Simulation summary

* PbSnSSe (Pm): LDA average electron effective mass 0.18 m0
* Al3Au3SeS5 (Cm, No. 8): HISS (remark: doubtful) average electron effective mass 0.30 m0